The band of the bend of OH bonded to Si (mixed with the Si-O stretch of OH bonded to Si; motion of the slab's own bonds; the higher in wavenumber of 2 such; 2 modes per cell) at the reacting site after the step Y-O-H* + HfCl4 → Y-O-HfCl3* + HCl (earlier: YCp3 binds at O-H and loses Cp as CpH, then H2O replaces the grafted group's Cp with OH, releasing CpH (twice)) on SiO2(101) (α-cristobalite, 4.9 single silanols/nm²) (slab model with a cell area of 1.6 nm²) was studied in DFT-PBEsol (remark: not checked against measurements; another conformer than in r2SCAN+rVV10; one OH had gained or lost an atom beforehand, which the equation doesn't show; the product may have lower forms; rough, from few k-points), where its in-plane IR intensity per cell (x + y) equals 100 km/mol.